Relaxed structures from a DFT study of these cases:
- a 2-atom Sb cluster on monolayer 1T-SnS2
- a single Sb adatom on monolayer 1T-SnS2
- a 3-atom Sb cluster on monolayer 1T-SnS2
- a 4-atom Sb cluster on monolayer 1T-SnS2
- a 5-atom Sb cluster on monolayer 1T-SnS2
- a 6-atom Sb cluster on monolayer 1T-SnS2

They can include metastable forms and reference structures, such as a clean host or a free molecule. Learned potentials proposed many of the starting structures, and made any amorphous part.

A slab (S32Sb5Sn16, net moment 1 μB), relaxed in r2SCAN+rVV10:
53
Lattice="14.6212 0 0 7.3106 12.6623 0 0 0 21.4" pbc="T T F"
S 3.647 2.104 2.005
S 7.308 2.104 1.993
S 10.977 2.115 1.995
S 14.623 2.101 1.998
S 5.49 5.282 1.987
S 9.137 5.287 1.995
S 12.786 5.283 2.009
S 16.449 5.281 1.993
S 7.316 8.441 2.007
S 10.963 8.444 2.012
S 14.611 8.429 2.004
S 18.287 8.444 1.98
S 9.144 11.605 2.012
S 12.789 11.61 2.009
S 16.444 11.612 1.988
S 20.112 11.603 1.992
Sn 9.134 3.164 3.449
Sn 3.662 6.334 3.441
Sn 16.45 9.5 3.444
Sn 3.654 0.001 3.486
Sn 5.483 3.166 3.457
Sn 12.799 3.166 3.471
Sn 16.445 3.166 3.465
Sn 7.311 6.331 3.469
Sn 10.96 6.332 3.471
Sn 14.623 6.324 3.474
Sn 5.483 9.498 3.461
Sn 9.138 9.497 3.482
Sn 12.793 9.502 3.475
Sn 7.313 12.659 3.464
Sn 14.62 12.661 3.471
Sn 18.277 12.66 3.451
S 12.79 1.039 4.931
S 5.486 1.061 4.937
S 9.14 1.055 4.922
S 3.663 4.229 4.929
S 7.31 4.216 4.926
S 10.945 4.216 4.934
S 14.625 4.213 4.946
S 5.477 7.385 4.926
S 9.137 7.383 4.944
S 16.466 7.405 4.925
S 7.306 10.553 4.939
S 10.967 10.551 4.949
S 14.628 10.55 4.932
S 18.274 10.553 4.92
S 1.822 1.057 4.95
S 12.788 7.389 4.95
Sb 14.881 6.671 8.025
Sb 12.49 5.243 8.101
Sb 13.022 2.611 8.217
Sb 16.897 4.928 8.217
Sb 15.693 2.514 8.675

A slab (S32Sb5Sn16), relaxed in r2SCAN+rVV10:
53
Lattice="14.6212 0 0 7.3106 12.6623 0 0 0 21.4" pbc="T T F"
S 14.668 2.079 1.941
S 3.667 2.107 1.989
S 7.283 2.084 1.977
S 10.964 2.129 2
S 5.469 5.279 2.008
S 9.139 5.28 1.99
S 12.771 5.27 2.003
S 16.456 5.284 2.001
S 14.616 8.446 2.026
S 18.269 8.441 2.026
S 7.306 8.45 2.006
S 10.971 8.475 1.976
S 9.144 11.6 1.989
S 12.805 11.605 2.01
S 16.438 11.611 2.026
S 20.106 11.603 1.999
Sn 9.074 3.143 3.404
Sn 12.886 3.111 3.371
Sn 1.854 3.164 3.448
Sn 10.953 6.401 3.404
Sn 7.327 12.639 3.448
Sn 5.47 3.165 3.466
Sn 7.296 6.34 3.468
Sn 14.625 6.333 3.477
Sn 18.272 6.334 3.487
Sn 9.133 9.509 3.467
Sn 12.797 9.511 3.49
Sn 16.449 9.497 3.501
Sn 20.099 9.498 3.485
Sn 10.97 12.66 3.472
Sn 14.611 12.653 3.491
Sn 18.278 12.656 3.474
S 1.817 1.058 4.929
S 5.486 1.062 4.947
S 9.136 1.085 4.945
S 12.822 1.068 4.915
S 3.654 4.216 4.945
S 7.315 4.212 4.933
S 10.961 4.229 4.883
S 14.621 4.191 4.918
S 9.152 7.385 4.934
S 12.762 7.369 4.947
S 10.959 10.548 4.95
S 7.316 10.56 4.946
S 5.479 7.386 4.956
S 16.442 7.379 4.965
S 14.619 10.556 4.971
S 18.278 10.563 4.965
Sb 10.322 4.569 7.309
Sb 11.01 1.988 8.288
Sb 12.874 5.319 8.317
Sb 13.78 2.624 8.398
Sb 12.091 3.552 10.462

A slab (S32Sb5Sn16), relaxed in r2SCAN+rVV10:
53
Lattice="14.6212 0 0 7.3106 12.6623 0 0 0 21.4" pbc="T T F"
S 3.651 2.099 1.995
S 7.297 2.095 1.989
S 10.973 2.101 2.005
S 14.619 2.106 2.019
S 5.478 5.334 1.955
S 9.143 5.288 1.993
S 12.8 5.28 2.029
S 16.443 5.286 2.022
S 7.309 8.446 1.991
S 10.968 8.435 2.011
S 14.625 8.432 2.026
S 18.276 8.446 2.003
S 9.108 11.598 1.974
S 12.789 11.607 1.994
S 16.49 11.584 1.969
S 20.108 11.612 2.001
Sn 9.146 3.173 3.449
Sn 5.476 3.252 3.374
Sn 7.32 6.353 3.448
Sn 10.91 12.625 3.403
Sn 14.682 12.613 3.386
Sn 12.793 3.167 3.495
Sn 16.438 3.167 3.481
Sn 10.968 6.33 3.486
Sn 14.618 6.329 3.502
Sn 18.268 6.354 3.471
Sn 5.485 9.499 3.476
Sn 9.132 9.486 3.469
Sn 12.791 9.485 3.482
Sn 16.459 9.484 3.486
Sn 18.298 12.657 3.466
Sn 21.92 12.66 3.483
S 1.852 1.038 4.942
S 5.474 1.047 4.867
S 9.124 1.037 4.915
S 3.678 4.222 4.932
S 7.297 4.23 4.903
S 5.493 7.374 4.938
S 9.129 7.379 4.947
S 7.315 10.553 4.947
S 10.96 10.57 4.934
S 14.622 10.579 4.944
S 18.277 10.564 4.948
S 12.787 1.045 4.959
S 10.948 4.216 4.957
S 14.626 4.221 4.971
S 12.792 7.383 4.968
S 16.452 7.381 4.966
Sb 5.184 0.642 7.382
Sb 7.862 0.961 8.242
Sb 4.803 3.289 8.325
Sb 7.596 3.778 8.509
Sb 6.376 2.111 10.451

A slab (S32Sb5Sn16, net moment 0.5 μB), relaxed in PBEsol:
53
Lattice="14.5828 0 0 7.2914 12.629 0 0 0 21.3437" pbc="T T F"
S 16.441 5.297 1.934
S 3.636 2.095 1.957
S 7.296 2.1 1.958
S 10.966 2.104 1.989
S 14.549 2.055 1.954
S 5.489 5.277 1.953
S 9.114 5.291 1.973
S 12.727 5.262 1.974
S 7.277 8.424 2.017
S 10.902 8.403 1.974
S 14.628 8.415 1.972
S 18.215 8.422 2.037
S 9.104 11.564 1.99
S 12.761 11.592 1.966
S 16.407 11.592 1.983
S 20.049 11.557 2.016
Sn 1.816 3.142 3.384
Sn 5.482 3.149 3.424
Sn 9.108 3.16 3.435
Sn 3.687 6.289 3.423
Sn 14.579 6.289 3.386
Sn 12.756 9.493 3.409
Sn 7.289 0.011 3.457
Sn 10.935 0.006 3.475
Sn 12.774 3.148 3.456
Sn 7.295 6.314 3.471
Sn 10.917 6.324 3.451
Sn 9.11 9.472 3.477
Sn 16.387 9.527 3.472
Sn 20.049 9.471 3.515
Sn 7.296 12.617 3.467
Sn 10.926 12.623 3.464
S 1.821 1.047 4.935
S 5.471 1.056 4.919
S 9.101 1.057 4.932
S 3.674 4.214 4.927
S 7.282 4.202 4.925
S 14.633 4.185 4.916
S 12.775 7.384 4.923
S 10.938 10.526 4.933
S 14.57 10.553 4.936
S 12.761 1.038 4.972
S 10.934 4.225 4.958
S 5.457 7.343 4.959
S 9.118 7.364 4.953
S 16.384 7.353 4.987
S 7.3 10.53 4.968
S 18.208 10.532 4.971
Sb 12.718 5.472 7.158
Sb 15.321 6.677 7.39
Sb 12.927 2.814 7.789
Sb 17.099 4.629 7.788
Sb 15.522 2.542 8.503

A slab (S32Sb5Sn16, net moment 1 μB), relaxed in rev-vdW-DF2:
53
Lattice="14.7316 0 0 7.3658 12.7579 0 0 0 21.5616" pbc="T T F"
S 3.668 2.136 2.027
S 7.368 2.124 2.02
S 11.05 2.15 2.002
S 14.731 2.113 1.974
S 5.535 5.317 2.011
S 9.206 5.324 2.029
S 12.866 5.329 2.009
S 16.585 5.324 1.978
S 7.376 8.5 2.023
S 11.04 8.503 2.03
S 14.714 8.495 2.004
S 18.433 8.517 1.967
S 9.211 11.682 2.009
S 12.895 11.692 2.02
S 16.554 11.704 1.982
S 20.258 11.672 1.963
Sn 18.421 6.403 3.441
Sn 22.083 12.741 3.434
Sn 18.406 12.754 3.45
Sn 7.369 0 3.508
Sn 5.542 3.18 3.506
Sn 9.211 3.193 3.509
Sn 12.894 3.195 3.482
Sn 16.552 3.203 3.463
Sn 7.367 6.379 3.517
Sn 11.046 6.38 3.517
Sn 14.729 6.375 3.485
Sn 5.524 9.569 3.482
Sn 9.207 9.567 3.518
Sn 12.888 9.563 3.511
Sn 16.574 9.577 3.455
Sn 11.067 12.747 3.502
S 12.888 1.021 4.961
S 1.821 1.052 4.997
S 5.534 1.057 4.999
S 9.218 1.054 4.975
S 14.743 4.249 4.992
S 3.68 4.276 4.999
S 7.369 4.251 5.003
S 11.044 4.252 5.005
S 5.506 7.443 4.977
S 9.208 7.439 5.008
S 12.89 7.445 5.007
S 16.607 7.463 4.968
S 7.354 10.646 4.975
S 11.052 10.631 5.003
S 14.742 10.629 4.976
S 18.412 10.636 4.952
Sb 1.234 1.897 7.853
Sb 13.274 2.457 7.875
Sb 2.652 4.332 7.867
Sb 15.57 6.395 7.899
Sb 13.119 5.186 8.221

A slab (S32Sb5Sn16), relaxed in PBEsol:
53
Lattice="14.5828 0 0 7.2914 12.629 0 0 0 21.3437" pbc="T T F"
S 14.636 2.069 1.928
S 3.657 2.1 1.974
S 7.252 2.071 1.955
S 10.941 2.119 1.984
S 5.455 5.262 1.991
S 9.107 5.272 1.963
S 12.744 5.253 1.988
S 16.411 5.269 1.988
S 7.289 8.428 1.99
S 14.577 8.425 2.01
S 18.218 8.42 2.007
S 10.942 8.465 1.955
S 9.12 11.572 1.974
S 12.772 11.574 1.996
S 16.392 11.58 2.01
S 20.053 11.574 1.987
Sn 9.044 3.134 3.377
Sn 12.856 3.1 3.364
Sn 1.852 3.156 3.445
Sn 10.921 6.389 3.378
Sn 7.307 12.605 3.444
Sn 5.455 3.156 3.461
Sn 7.276 6.323 3.459
Sn 14.588 6.318 3.472
Sn 18.226 6.318 3.476
Sn 9.108 9.485 3.461
Sn 12.765 9.486 3.485
Sn 16.406 9.471 3.493
Sn 20.046 9.472 3.475
Sn 10.942 12.626 3.466
Sn 14.573 12.619 3.485
Sn 18.228 12.621 3.469
S 1.812 1.053 4.929
S 5.473 1.058 4.949
S 9.113 1.092 4.941
S 12.788 1.065 4.92
S 3.647 4.21 4.948
S 7.301 4.199 4.931
S 10.925 4.222 4.853
S 14.581 4.18 4.923
S 12.721 7.343 4.942
S 9.132 7.362 4.93
S 7.295 10.53 4.947
S 5.463 7.365 4.955
S 16.406 7.359 4.965
S 10.93 10.52 4.95
S 14.583 10.529 4.972
S 18.231 10.53 4.965
Sb 10.254 4.579 7.258
Sb 10.947 1.998 8.218
Sb 12.807 5.331 8.248
Sb 13.708 2.641 8.344
Sb 12.002 3.576 10.39

A slab (S32Sb5Sn16), relaxed in rev-vdW-DF2:
53
Lattice="14.7316 0 0 7.3658 12.7579 0 0 0 21.5616" pbc="T T F"
S 14.796 2.087 1.944
S 3.695 2.118 1.997
S 7.318 2.091 1.976
S 11.049 2.135 2.003
S 5.511 5.315 2.018
S 9.197 5.327 1.987
S 12.878 5.314 2.008
S 16.581 5.324 2.013
S 7.363 8.513 2.018
S 14.729 8.518 2.033
S 18.402 8.508 2.038
S 11.053 8.558 1.978
S 9.218 11.692 1.999
S 12.899 11.693 2.021
S 16.557 11.69 2.033
S 20.256 11.687 2.012
Sn 12.99 3.13 3.38
Sn 9.133 3.164 3.405
Sn 11.033 6.457 3.407
Sn 1.873 3.188 3.479
Sn 5.508 3.188 3.499
Sn 7.35 6.387 3.5
Sn 14.74 6.387 3.505
Sn 18.413 6.383 3.515
Sn 9.2 9.584 3.498
Sn 12.896 9.584 3.521
Sn 16.573 9.567 3.539
Sn 20.251 9.566 3.517
Sn 7.382 12.732 3.475
Sn 14.722 12.747 3.519
Sn 18.411 12.747 3.502
Sn 11.055 12.756 3.508
S 11.041 4.261 4.885
S 1.826 1.065 4.976
S 5.534 1.069 5.001
S 9.204 1.105 4.985
S 12.916 1.079 4.955
S 7.376 4.238 4.979
S 14.725 4.224 4.957
S 3.681 4.254 5.001
S 5.519 7.439 5.012
S 9.228 7.439 4.977
S 12.849 7.417 4.985
S 16.575 7.43 5.021
S 7.368 10.641 4.999
S 11.043 10.625 5.001
S 14.73 10.64 5.025
S 18.421 10.641 5.02
Sb 10.397 4.604 7.329
Sb 11.11 1.988 8.271
Sb 12.992 5.355 8.299
Sb 13.901 2.637 8.377
Sb 12.198 3.572 10.46

A slab (S32Sb6Sn16), relaxed in r2SCAN+rVV10:
54
Lattice="14.6212 0 0 7.3106 12.6623 0 0 0 21.4" pbc="T T F"
S 11.002 2.131 1.927
S 7.351 8.465 1.93
S 3.621 2.086 1.997
S 7.303 2.104 1.987
S 14.627 2.116 2.017
S 5.493 5.26 2.015
S 9.139 5.282 1.985
S 12.801 5.279 2.017
S 16.457 5.28 2.034
S 10.97 8.44 2.016
S 14.583 8.424 1.997
S 18.268 8.458 2.015
S 9.139 11.611 2.016
S 12.779 11.599 2.024
S 16.439 11.604 1.987
S 20.109 11.605 1.985
Sn 10.968 0.053 3.382
Sn 5.424 3.116 3.422
Sn 9.186 3.141 3.382
Sn 7.323 6.4 3.397
Sn 5.548 9.473 3.397
Sn 16.376 9.471 3.422
Sn 14.623 0.01 3.485
Sn 12.81 3.175 3.482
Sn 16.439 3.167 3.503
Sn 3.658 6.333 3.494
Sn 10.975 6.327 3.485
Sn 14.617 6.322 3.503
Sn 9.161 9.51 3.48
Sn 12.778 9.493 3.501
Sn 10.955 12.651 3.501
Sn 14.614 12.658 3.467
S 12.766 1.049 4.934
S 9.156 1.065 4.908
S 7.329 4.198 4.88
S 10.948 4.2 4.934
S 5.512 7.403 4.931
S 9.124 7.383 4.95
S 7.301 10.541 4.95
S 18.266 10.579 4.88
S 1.822 1.053 4.971
S 5.488 1.058 4.955
S 3.673 4.213 4.967
S 14.616 4.218 4.979
S 12.789 7.382 4.972
S 16.45 7.406 4.967
S 10.959 10.548 4.98
S 14.627 10.555 4.955
Sb 7.665 3.772 7.39
Sb 18.07 11.089 7.388
Sb 5.401 5.21 8.196
Sb 7.766 6.454 8.207
Sb 18.181 8.411 8.203
Sb 5.821 9.833 8.205

A slab (S32Sb6Sn16), relaxed in r2SCAN+rVV10:
54
Lattice="14.6212 0 0 7.3106 12.6623 0 0 0 21.4" pbc="T T F"
S 3.653 2.121 1.999
S 7.312 2.12 1.998
S 10.966 2.11 2.023
S 14.622 2.11 2.024
S 5.482 5.276 2.011
S 9.131 5.27 2
S 12.793 5.264 1.99
S 16.458 5.27 1.999
S 7.303 8.438 1.999
S 10.966 8.442 1.982
S 14.623 8.442 1.982
S 18.285 8.437 1.998
S 9.127 11.614 1.99
S 12.795 11.608 1.983
S 16.461 11.615 1.989
S 20.105 11.608 2.024
Sn 14.622 6.334 3.45
Sn 3.658 -0.001 3.45
Sn 7.308 -0.001 3.451
Sn 1.831 3.168 3.476
Sn 5.483 3.163 3.47
Sn 9.135 3.167 3.475
Sn 12.793 3.182 3.479
Sn 7.312 6.332 3.469
Sn 10.965 6.334 3.451
Sn 18.275 6.332 3.471
Sn 5.482 9.493 3.475
Sn 9.141 9.495 3.451
Sn 12.794 9.497 3.452
Sn 16.447 9.496 3.451
Sn 7.325 12.654 3.481
Sn 18.262 12.654 3.481
S 5.482 1.048 4.925
S 1.852 1.05 4.94
S 9.113 1.051 4.941
S 3.656 4.221 4.94
S 7.309 4.221 4.939
S 10.957 4.243 4.939
S 14.628 4.245 4.94
S 5.483 7.385 4.94
S 9.143 7.389 4.925
S 12.794 7.391 4.918
S 16.443 7.39 4.925
S 7.325 10.531 4.939
S 10.97 10.55 4.918
S 14.616 10.549 4.918
S 18.26 10.532 4.941
S 12.793 1.056 4.954
Sb 11.363 1.87 7.86
Sb 14.211 1.881 7.856
Sb 20.108 12.071 7.853
Sb 11.374 1.858 10.787
Sb 14.211 1.871 10.783
Sb 20.115 12.071 10.781

A slab (S32Sb6Sn16), relaxed in r2SCAN+rVV10:
54
Lattice="14.6212 0 0 7.3106 12.6623 0 0 0 21.4" pbc="T T F"
S 3.657 2.118 2.001
S 7.309 2.114 2.001
S 10.955 2.117 1.988
S 14.621 2.107 1.998
S 5.48 5.278 2.014
S 9.135 5.277 2.005
S 12.792 5.278 1.996
S 16.453 5.281 2.002
S 7.304 8.435 2.004
S 10.963 8.432 1.989
S 14.625 8.44 1.997
S 18.276 8.437 2.004
S 9.13 11.613 2
S 12.801 11.613 1.986
S 16.45 11.606 1.995
S 20.111 11.606 2.001
Sn 7.311 0.002 3.463
Sn 10.961 0.004 3.455
Sn 14.616 0.003 3.464
Sn 5.483 3.164 3.475
Sn 9.136 3.166 3.467
Sn 12.787 3.168 3.456
Sn 16.449 3.173 3.459
Sn 3.655 6.331 3.48
Sn 7.311 6.331 3.478
Sn 10.965 6.33 3.468
Sn 14.62 6.33 3.468
Sn 9.148 9.491 3.457
Sn 12.795 9.497 3.452
Sn 16.449 9.498 3.469
Sn 20.099 9.492 3.465
Sn 10.977 12.657 3.456
S 1.833 1.054 4.929
S 5.488 1.054 4.938
S 9.136 1.054 4.932
S 12.776 1.063 4.928
S 3.651 4.216 4.943
S 7.311 4.219 4.942
S 10.966 4.22 4.934
S 14.62 4.22 4.931
S 5.482 7.39 4.946
S 9.141 7.385 4.942
S 12.792 7.387 4.93
S 16.446 7.387 4.938
S 7.32 10.546 4.934
S 10.986 10.544 4.93
S 14.621 10.554 4.928
S 18.277 10.553 4.933
Sb 14.905 1.451 8.071
Sb 8.835 10.259 8.142
Sb 20.893 11.589 8.089
Sb 2.846 0.122 8.154
Sb 14.188 0.231 10.581
Sb 9.41 11.556 10.643

A slab (S32Sb6Sn16), relaxed in r2SCAN+rVV10:
54
Lattice="14.6212 0 0 7.3106 12.6623 0 0 0 21.4" pbc="T T F"
S 3.658 2.118 2.013
S 7.301 2.122 1.996
S 10.95 2.122 1.964
S 14.63 2.137 1.971
S 5.484 5.276 2.023
S 9.125 5.281 2
S 12.802 5.289 1.996
S 16.453 5.279 2.025
S 7.306 8.437 2.017
S 10.975 8.446 1.999
S 14.628 8.438 2.017
S 18.277 8.438 2.024
S 9.179 11.584 1.965
S 12.793 11.598 1.998
S 16.442 11.595 1.992
S 20.086 11.585 1.97
Sn 10.959 0.005 3.429
Sn 14.618 0.004 3.39
Sn 12.785 3.169 3.433
Sn 7.312 0 3.455
Sn 5.485 3.166 3.483
Sn 9.136 3.167 3.454
Sn 16.448 3.168 3.481
Sn 3.658 6.329 3.5
Sn 7.311 6.329 3.486
Sn 10.967 6.331 3.459
Sn 14.623 6.331 3.489
Sn 9.148 9.498 3.454
Sn 12.798 9.494 3.478
Sn 16.45 9.495 3.487
Sn 20.099 9.497 3.481
Sn 10.969 12.655 3.454
S 1.812 1.035 4.925
S 5.489 1.042 4.934
S 9.143 1.055 4.916
S 12.763 1.07 4.891
S 7.316 4.216 4.946
S 10.967 4.216 4.918
S 14.607 4.205 4.939
S 9.152 7.389 4.936
S 12.793 7.384 4.944
S 7.319 10.578 4.924
S 10.963 10.552 4.945
S 14.623 10.554 4.942
S 18.278 10.571 4.938
S 3.654 4.209 4.962
S 5.489 7.39 4.964
S 16.445 7.387 4.96
Sb 7.63 9.155 7.809
Sb 14.374 0.167 7.874
Sb 3.296 1.288 7.887
Sb 9.22 11.476 8.736
Sb 20.163 10.519 8.791
Sb 15.757 2.53 8.867

A slab (S32Sb6Sn16), relaxed in PBEsol:
54
Lattice="14.5828 0 0 7.2914 12.629 0 0 0 21.3437" pbc="T T F"
S 10.975 8.389 1.925
S 19.996 11.525 1.913
S 9.172 11.581 1.922
S 16.39 11.568 1.946
S 7.278 2.114 2.002
S 10.94 2.111 1.976
S 14.633 2.173 1.982
S 5.463 5.256 2.042
S 9.111 5.258 1.992
S 12.776 5.266 1.981
S 16.427 5.278 2.019
S 7.271 8.397 1.965
S 14.596 8.405 1.968
S 18.218 8.378 1.976
S 12.77 11.578 1.957
S 3.629 2.123 2.057
Sn 14.513 0.011 3.24
Sn 9.159 9.435 3.338
Sn 10.947 6.304 3.445
Sn 20.001 9.426 3.421
Sn 12.78 9.46 3.434
Sn 10.979 12.603 3.43
Sn 14.599 12.619 3.433
Sn 18.187 12.619 3.421
Sn 5.484 3.165 3.515
Sn 9.116 3.156 3.474
Sn 12.751 3.189 3.455
Sn 16.424 3.239 3.519
Sn 7.301 6.305 3.487
Sn 14.584 6.329 3.485
Sn 18.227 6.319 3.528
Sn 16.396 9.464 3.455
S 9.109 1.032 4.934
S 12.722 1.059 4.91
S 10.944 4.223 4.946
S 9.135 7.401 4.921
S 12.746 7.375 4.935
S 7.298 10.519 4.867
S 10.913 10.499 4.908
S 14.575 10.529 4.927
S 18.222 10.528 4.932
S 5.485 1.022 4.962
S 1.786 1.063 5.021
S 3.653 4.213 5.034
S 7.307 4.212 4.986
S 14.566 4.221 4.973
S 5.495 7.404 5
S 16.39 7.385 4.975
Sb 3.143 1.325 7.161
Sb 21.598 12.507 7.173
Sb 7.3 9.346 7.268
Sb 9.606 11.41 8.184
Sb 19.746 10.654 8.258
Sb 1.186 1.154 9.278

A slab (S32Sb6Sn16), relaxed in rev-vdW-DF2:
54
Lattice="14.7316 0 0 7.3658 12.7579 0 0 0 21.5616" pbc="T T F"
S 20.197 11.644 1.926
S 7.355 2.139 2.023
S 11.05 2.139 1.994
S 14.778 2.199 2.002
S 9.207 5.315 2.024
S 12.907 5.325 2.013
S 16.584 5.33 2.038
S 7.354 8.486 1.992
S 11.086 8.473 1.967
S 14.738 8.489 1.999
S 18.402 8.468 1.988
S 9.272 11.688 1.951
S 12.906 11.69 1.983
S 16.555 11.684 1.962
S 3.665 2.142 2.073
S 5.521 5.313 2.055
Sn 14.659 0.009 3.272
Sn 9.254 9.531 3.393
Sn 20.206 9.524 3.444
Sn 18.37 12.752 3.444
Sn 5.54 3.198 3.541
Sn 9.209 3.188 3.512
Sn 12.88 3.221 3.492
Sn 16.59 3.27 3.547
Sn 7.374 6.37 3.522
Sn 11.059 6.367 3.494
Sn 14.733 6.393 3.532
Sn 18.409 6.386 3.542
Sn 12.911 9.556 3.484
Sn 16.561 9.56 3.487
Sn 11.097 12.73 3.461
Sn 14.751 12.749 3.465
S 7.364 10.615 4.929
S 5.549 1.034 4.999
S 9.203 1.041 4.982
S 12.831 1.076 4.954
S 7.377 4.254 5.032
S 11.054 4.262 5.003
S 14.719 4.256 5.025
S 12.877 7.45 4.998
S 5.538 7.475 5.031
S 9.227 7.468 4.979
S 16.567 7.458 5.022
S 11.028 10.614 4.965
S 14.728 10.64 4.978
S 18.41 10.636 4.963
S 1.824 1.081 5.073
S 3.692 4.266 5.066
Sb 3.151 1.38 7.261
Sb 21.777 12.666 7.274
Sb 7.323 9.485 7.4
Sb 9.67 11.605 8.35
Sb 19.896 10.806 8.363
Sb 1.141 1.269 9.37

A slab (S32Sb6Sn16), relaxed in PBEsol:
54
Lattice="14.5828 0 0 7.2914 12.629 0 0 0 21.3437" pbc="T T F"
S 3.646 2.12 1.981
S 7.291 2.121 1.982
S 10.925 2.112 2.009
S 14.594 2.112 2.009
S 5.469 5.263 1.993
S 9.101 5.254 1.981
S 12.76 5.252 1.966
S 16.418 5.254 1.982
S 7.277 8.411 1.981
S 10.934 8.418 1.961
S 14.585 8.418 1.962
S 18.243 8.412 1.982
S 9.106 11.582 1.966
S 12.76 11.58 1.961
S 16.415 11.581 1.967
S 20.051 11.563 2.009
Sn 3.65 0.001 3.439
Sn 7.287 0.001 3.439
Sn 10.934 6.318 3.439
Sn 14.586 6.318 3.439
Sn 9.115 9.467 3.439
Sn 12.759 9.472 3.433
Sn 16.404 9.467 3.439
Sn 1.831 3.161 3.471
Sn 5.468 3.157 3.464
Sn 9.107 3.162 3.472
Sn 12.76 3.186 3.46
Sn 3.645 6.315 3.463
Sn 7.292 6.315 3.464
Sn 5.469 9.463 3.472
Sn 7.316 12.615 3.459
Sn 18.204 12.615 3.46
S 1.851 1.049 4.949
S 5.469 1.046 4.925
S 9.085 1.05 4.949
S 12.761 1.052 4.947
S 3.646 4.211 4.947
S 7.29 4.21 4.946
S 10.925 4.236 4.949
S 14.595 4.236 4.949
S 5.468 7.365 4.946
S 9.121 7.371 4.926
S 12.759 7.377 4.908
S 16.399 7.37 4.926
S 7.309 10.502 4.949
S 10.944 10.519 4.908
S 14.575 10.519 4.908
S 18.212 10.501 4.949
Sb 20.055 12.041 7.549
Sb 11.339 1.869 7.554
Sb 14.179 1.874 7.551
Sb 11.353 1.855 10.508
Sb 14.172 1.863 10.505
Sb 20.061 12.047 10.503

A slab (S32Sb6Sn16), relaxed in rev-vdW-DF2:
54
Lattice="14.7316 0 0 7.3658 12.7579 0 0 0 21.5616" pbc="T T F"
S 3.681 2.142 2.011
S 7.366 2.139 2.009
S 11.038 2.131 2.025
S 14.743 2.131 2.026
S 5.522 5.314 2.032
S 9.196 5.308 2.012
S 12.889 5.302 1.989
S 16.587 5.308 2.01
S 7.354 8.5 2.012
S 11.051 8.507 1.984
S 14.731 8.507 1.983
S 18.424 8.498 2.01
S 9.194 11.702 1.988
S 12.891 11.692 1.984
S 16.585 11.703 1.987
S 20.257 11.683 2.025
Sn 1.845 3.193 3.507
Sn 5.525 3.184 3.505
Sn 9.202 3.191 3.505
Sn 12.89 3.212 3.491
Sn 7.368 6.381 3.503
Sn 11.05 6.386 3.474
Sn 14.732 6.385 3.472
Sn 18.411 6.381 3.506
Sn 5.523 9.563 3.504
Sn 9.214 9.567 3.473
Sn 12.891 9.568 3.477
Sn 16.567 9.568 3.473
Sn 7.385 12.746 3.494
Sn 18.395 12.746 3.493
Sn 11.054 12.754 3.472
Sn 14.727 12.754 3.474
S 5.524 1.05 4.975
S 1.873 1.056 4.988
S 9.178 1.056 4.989
S 12.889 1.064 4.986
S 3.683 4.251 4.993
S 7.368 4.252 4.993
S 11.04 4.282 4.987
S 14.738 4.284 4.988
S 5.525 7.445 4.994
S 9.216 7.448 4.974
S 12.892 7.45 4.965
S 16.561 7.45 4.974
S 7.386 10.607 4.987
S 11.058 10.628 4.965
S 14.724 10.627 4.966
S 18.393 10.609 4.989
Sb 11.452 1.889 7.695
Sb 14.325 1.895 7.692
Sb 20.26 12.163 7.689
Sb 11.466 1.875 10.665
Sb 14.319 1.885 10.662
Sb 20.267 12.167 10.66
